Computed values

Formula, Symmetry, Case, Functional, Result
ThCu2Sn2, P4/nmm, -2% biaxial strain in the (001) plane, PET-OMat-S (machine-learned potential), average volume per atom 21 Å³/atom
MnFe2CoB2, Cm, -, PBEsol, average volume per atom 9 Å³/atom
In2AlP2As, P3m1, -, PBE0@PBE, calculated lowest direct band-gap energy E_dir 1.722 eV
AgLiCl2, R-3m, +0.5% uniaxial strain along [0001], MACE-MPA-0+D3(BJ) (machine-learned potential), lowest zone-center optical phonon frequency (negative if imaginary) 71.21 1/cm